First-principles data

With HISS, we obtain for O vacancy near the amorphous Hf₀.₅Zr₀.₅O₂/amorphous SiO₂ interface (a-Hf₀.₅Zr₀.₅O₂ side, 5.6 Å from interface 1, site with 3 Zr nearest neighbors) (remark: one site in one model; shallow levels aren't counted; a lower structure may be missing) a stable defect charge at EF − EV = 0, with EV that of a-Hf₀.₅Zr₀.₅O₂ of 2 e and an equilibrium charge state at EF = EC in a-Hf₀.₅Zr₀.₅O₂ of -2 e.